{"compound": "Ti6ZnSn", "space_group": "P-6m2", "system": "+0.5% biaxial strain parallel to (11-20)", "method": "PET-OMAD-S (machine-learned potential)", "atomic volume [Å^3/atom]": 17}